Calculated properties

- barium triselenide (BaSe3) in #113: DD-r2SCANH with spin-orbit coupling excess of the least direct gap over the band gap by DD-r2SCANH 0.08 eV
- thortveitite-type indium germanate: DD-r2SCANH with spin-orbit coupling excess of the least direct gap over the band gap by DD-r2SCANH 0.03 eV